First-principles data

crystal; symmetry; case; theory; remark; result
AlInSc6N8; R3m, No. 160; -; DFT-r2SCAN; doubtful; κL,c(300 K) 8.453 W/m-K
wurtzite beryllium oxide; P6_3mc, No. 186; -2% biaxial strain in the (10-10) plane; WC; -; "energy relative to the unstrained structure 9.277 meV per atom; ⟨σ∥⟩ (tension positive) -10.34 GPa"
ilmenite-type zinc metasilicate; R-3, No. 148; at 10 GPa; LDA (VWN); -; calculated energy band gap 4.4 eV
Li5H4F; R-3m, No. 166; -; DFT-PBEsol; -; "lowest zone-center optical phonon frequency (negative if imaginary) 140.5 1/cm; mean electronic dielectric constant ε∞ 3.781; direction-averaged n(0) 1.945; optical anisotropy Δn (ne − no) -0.097"